DFT results

Compound, Symmetry, Case, Theory, Average distance from Ga to its 2 nearest neighbors [Å]
LaCoInGaBi, "Pmm2, no. 25", 2 + 2 superlattice, DFT (r2SCAN), 2.370